HSE06+D3(BJ) run on missing sulfur atom with 2 added fluorine atoms near the monolayer-MoS2/amorphous-HfO2 interface, 1L-MoS2 side of interface 1, defect-interface separation 1.5 Å (remark: one site in one model) finished: total spin magnetic moment (q = 0) = 0.00 Bohr magnetons
r2SCAN run on non-crystalline In-Ga oxide of metal composition In:Ga = 1:2, In atom (neighbours O at 2.02, 2.16, 2.18, 2.20, 2.26 and 2.51 Å; nearest metal Ga at 3.11 Å), quenched structure 5, no defects (remark: not checked against measurements; a learned potential made the glass) finished: initial-state ΔBE(In 1s) vs. the In mean in the defect-free film = 0.07 eV
LAK on r2SCAN geometries run on a-In–Ga–Zn–O with cation ratio In:Ga:Zn = 4:1:1, H atom (of a hydroxyl; nearest O at 1.018 and 1.60 Å; its O has In at 2.21 Å (which has 6 O), In at 2.25 Å (6 O), In at 2.30 Å (6 O)) at interstitial H (charge +1; as a hydroxyl; nearest metals In at 2.5 Å, In at 2.6 Å, In at 2.6 Å, In at 2.7 Å and Ga at 2.8 Å) (remark: such values missed their lab check, which had only other elements; a learned potential made the glass) finished: C_Q(²H) = 0.152 MHz, quadrupolar asymmetry = 0.06
PBEsol on HSE06 geometries run on monoclinic zirconium(IV) oxide [P2_1/c], Ni replacing Zr (Ni_Zr), charge +2, spin 1, about C1 symmetry, nucleus: Zr with 7 O at 2.03 to 2.38 Å, 2.38 Å from the atom with the most spin (remark: not checked against measurements; a lower, rearranged state exists) finished: C_Q(⁹¹Zr) = -49.3 MHz